gaseous Sc(NH2), name: amidoscandium / binary-encounter-Bethe (BEB) theory on Hartree-Fock orbitals with an ωB97M-V threshold (remark: not checked against measurements; its ionization threshold is unsure; Hartree-Fock's electronic state may differ from DFT's) / electron-impact ionization rate coefficient (Maxwellian electrons, kT = 2 eV): 2.3e-15 m³/s / electron-impact ionization rate coefficient (Maxwellian electrons, kT = 3 eV): 8.8e-15 m³/s / electron-impact ionization rate coefficient (Maxwellian electrons, kT = 5 eV): 3e-14 m³/s / electron-impact ionization rate coefficient (Maxwellian electrons, kT = 10 eV): 9e-14 m³/s
clean Si(001)-2x1, one subsurface As just under the site, reaction SiH3CH3(g) → SiH2CH3* + H* (dissociative adsorption) at the two atoms of one dimer (bare Si and bare Si), 2.36 nm² slab cell / r²SCAN+rVV10 / length of the new Si-Si bond in the product: 2.34 Å / length of the new H-Si bond in the product: 1.49 Å
wurtzite GaN:Zn (18.8% of cation sites) with compensating N vacancies (6.25% of N sites), unstressed, disorder represented by a single Ga39Zn9N45 quasirandom cell / r²SCAN+rVV10 / effective coordination number of Ga: 3.9 / mean bond length of Ga: 1.937 Å / effective coordination number of Zn: 3.2 / mean bond length of Zn: 1.965 Å / effective coordination number of N: 4.0 / mean bond length of N: 1.941 Å
isolated system of one neutral iodine atom and one neutral tantalum atom, pair potential normalized to the Coulomb repulsion of the bare nuclei, lowest electronic state obtained / scalar-relativistic r²SCAN (remark: not checked against measurements; lacks spin-orbit coupling, which matters here) / screening function (1.8 Å apart): 0.000301 / screening function (2 Å apart): 6.66e-05 / screening function (2.2 Å apart): -6.53e-05 / screening function (2.4 Å apart): -0.000133
aniline adsorbed on α-cristobalite SiO2(101) with 4.9 Si-CH3 per nm², coverage 0.61 per nm², intact / r²SCAN+rVV10 (remark: not checked against measurements) / adsorption energy (negative if bound): -0.53 eV
a-InGaZnO4 (cooling rate 270 K/ps), O atom (bonded to 1 In and 2 Ga; 3.28 Å from the defect) at interstitial H (charge +1; as a hydroxyl; nearest metals Zn at 2.3 Å, Zn at 2.4 Å, Ga at 2.5 Å, Ga at 2.8 Å and In at 3.2 Å) / LAK on r²SCAN geometries (remark: such values missed their lab check; a learned potential made the glass) / quadrupole coupling C_Q of ¹⁷O: 5.03 MHz
wurtzite ZnO [P6_3mc, #186], arsenic incorporated on the zinc sublattice, defects of charge +1 at 1 × 10²⁰ cm⁻³, no scattering by free electrons or holes / PBEsol (partly with r²SCAN force constants) + T-matrix and Boltzmann transport (remark: the same calculation in r2SCAN missed its lab check on dopants that give free carriers; the defect's scattering is probably a little low; the longest shear waves are probably too slow; rough, as an atom is too loosely held to be harmonic; rough, as it relaxed to another structure than r2SCAN's; that move may be an artifact of one k-point) / mean phonon-defect scattering rate from the force-constant change alone (0.5 THz): 8.2 ns⁻¹ / mean phonon-defect scattering rate from the force-constant change alone (1 THz): 230 ns⁻¹
Si(111) with one H bonded to every outermost Si atom, etch step (*Si)2SiF2 + HCl(g) → (*Si)SiClF2 + *SiH (HCl breaking the Si-Si back bond; once the site has reacted with 1 HF), lateral cell area of 1.15 nm² / transition-state theory on ωB97M-V//r²SCAN+rVV10 (remark: r2SCAN+rVV10 missed its lab check on barriers) / log10 of the rate of crossing the barrier in s⁻¹ (from the gas at 1 Torr, per free site, 25 °C): -23.0 / log10 of the rate of crossing the barrier in s⁻¹ (from the gas at 1 Torr, per free site, 250 °C): -12.0 / log10 of the rate of crossing the barrier in s⁻¹ (from the gas at 1 Torr, per free site, 600 °C): -6.0 / log10 of the rate constant of crossing the barrier in s⁻¹ (from the adsorbed state, 25 °C): -16.5 / log10 of the rate constant of crossing the barrier in s⁻¹ (from the adsorbed state, 250 °C): -4.5
wurtzite AlN [P63mc], Al on N's site, charge +3, spin 1/2, about C1 symmetry, nucleus: Al with 4 N at 1.84 to 1.90 Å, 4.57 Å from the atom with the most spin / r²SCAN on HSE06 geometries (remark: this charge is never the stable one; the isotropic part lacks core polarization) / isotropic ²⁷Al hyperfine coupling a: 18.2 MHz / axial ²⁷Al hyperfine coupling b (A∥ = a + 2b): 1.48 MHz
the gas-phase dissociative electron attachment e⁻ + SiH2(SMe) → SiH(SMe)⁻ + H / B2GP-PLYP-D3(BJ)//ωB97X-D3(BJ) (remark: not checked against measurements) / thermochemical threshold energy at 0 K: 1.55 eV
(001)Si/Si4O5N2 structure, Si atom (bonded to 4 O at 1.59 to 1.78 Å; 1.7 Å from the defect's centre; 4.7 Å into the amorphous Si4O5N2 from the interface) at an N vacancy (charge +1; 3.7 Å into the amorphous Si4O5N2 from the interface) in a stack / r²SCAN ΔSCF on HSE06 geometries (remark: atoms' shifts narrowly missed their lab check; one small model of the interface; atoms move off their sites; the frozen core made Si's shifts 12% too large in test molecules) / core-level Si 2p binding-energy shift (relative to the same atom without the defect): 1.70 eV
SiIN(CH3)2 adsorbed on Si-terminated NbSi2(10-12) / rev-vdW-DF2 / net Bader charge on the adsorbate: -0.66 e / work function change on adsorption (one adsorbate per 1.53 nm²): -0.37 eV / highest harmonic wavenumber of the adsorbate: 3030 cm-1